compound & space group & system & theory & result \\
\hline
CuAlSnSe4 & I-4 & +2% biaxial strain in the (001) plane & HSE06 & minimum optical phonon frequency ω$_{min}$ at the Γ point (imaginary modes negative) 63.48 cm-1 \\
Ag$_2$Au$_2$SnPbO$_4$ & C2 & - & PBEsol & polycrystalline shear wave velocity 1.264 km s⁻¹; Debye temperature (elastic) 166.1 K \\
AlB$_2$N$_3$ & Imm2 & at a pressure of 20 GPa & r²SCAN & volume 6.9 Å³/atom \\
CdHg$_3$Te$_4$ & Amm2 & applied [001]–[100] shear of +3.6% & PBEsol & E$_{strained}$ − E$_{unstrained}$ 2.687 meV/atom; stress in shear 0.722 GPa \\